According to r²SCAN, Bi2SbTe2S (P-3m1) has a formation energy from the elements of -0.02 eV per atom.
According to PBE+U, orthorhombic SrMn4CrO7 (#36) has a formation energy from the elements of -2.12 eV per atom.
According to r²SCAN, NbPb2CGe2 (P3m1) (remark: doubtful: it includes the strain energy of another functional's geometry) has a formation energy from the elements of 0.73 eV per atom.
At the GGA-PBE level, LiNbO2 (P-3m1) shows a formation energy from the elements of -1.95 eV per atom.
According to LDA, monoclinic GeSi2O6 (#5) (remark: doubtful: it includes the strain energy of another functional's geometry) has a formation energy from the elements of -2.73 eV per atom.
At the LDA level, Bi6Se2Te7 (C2/m) (remark: doubtful: it includes the strain energy of another functional's geometry) shows a formation energy from the elements of -0.21 eV per atom.
According to GGA-PBE, cubic MnCoNiSi (#216) has a formation energy from the elements of -0.34 eV per atom.
According to GGA-PBE, cubic CaAu5 (#216) has a formation energy from the elements of -0.42 eV per atom.
At the PBE+U level, AgCrF4 (P2/c) shows a formation energy from the elements of -2.43 eV per atom.
At the GGA-PBE level, cubic CdSc2O4 (#227) shows a formation energy from the elements of -2.85 eV per atom.
At the r²SCAN level, hexagonal YCo4B (#191) (spins ferromagnetic) (remark: doubtful: it includes the strain energy of another functional's geometry) shows a formation energy from the elements of -0.23 eV per atom.
At the vdW-DF-C09 level, fluorite-type SnO2 (#225) shows a formation energy from the elements of -1.63 eV per atom. As measured, SnO2 (rutile, P42/mnm) has a formation enthalpy of -138.8 kcal/mol.
According to r²SCAN, GaAl2Sb3 (Imm2) has a formation energy from the elements of -0.24 eV per atom.
According to GGA-PBEsol, trigonal FeCoNi (#156) has a formation energy from the elements of 0.04 eV per atom.
According to PBE+D3, orthorhombic LiAuAsCl (#59) (remark: doubtful: it includes the strain energy of another functional's geometry) has a formation energy from the elements of -0.73 eV per atom.
According to GGA-PBEsol, Hf2ZrTiSi4 (Pmm2) has a formation energy from the elements of -0.57 eV per atom.